{"formula": "non-crystalline In–Ga–Zn oxide with [In]:[Ga]:[Zn] = 3:2:1", "case": "In atom (bonded to 5 O; 3.86 Å from the defect) at an O vacancy (charge +2; the missing O was bonded to 1 In and 2 Ga; nearest metals In at 1.9 Å, Ga at 2.2 Å, Ga at 2.7 Å, Ga at 3.4 Å and Ga at 3.5 Å)", "xc": "r²SCAN", "remark": "not checked against measurements; a learned potential made the glass; includes a lasting rearrangement of the glass; without the cell's charged background, about 0.2 eV higher per unit of positive charge; with the core hole its sign may differ", "initial-state In 1s core-level binding energy shift relative to the In average in the defect-free film [eV]": 0.34, "initial-state ΔBE(In 1s) vs. the same atom without the defect [eV]": 0.22}
{"formula": "non-crystalline In–Ga–Zn oxide with [In]:[Ga]:[Zn] = 10:1:1", "case": "In atom (bonded to 6 O; 3.49 Å from the defect) at an O vacancy holding two H (charge +2; as one H on metal and a hydroxyl; the missing O was bonded to 2 Ga and 1 Zn; nearest metals Ga at 1.8 Å, Zn at 1.9 Å, Ga at 2.8 Å, Ga at 3.2 Å and In at 3.5 Å)", "xc": "r²SCAN", "remark": "not checked against measurements; a learned potential made the glass; without the cell's charged background, about 0.2 eV higher per unit of positive charge; with the core hole its sign may differ", "initial-state In 1s core-level binding energy shift relative to the In average in the defect-free film [eV]": 0.07, "initial-state ΔBE(In 1s) vs. the same atom without the defect [eV]": -0.05}